Calculations on SrRu2GeAs (I4mm, no. 107) ((001)-plane biaxial strain: +3%) with DFT-HSE06 (remark: without LO-TO splitting) yield a top optical phonon of 260 cm⁻¹.
Calculations on FeBe3 (P4/mmm) with r²SCAN-L (remark: not the ground state; doubtful: it relaxed to a cell whose proportions differ from the given one's by over 8%) yield a volume of 8.5 Å³ per atom.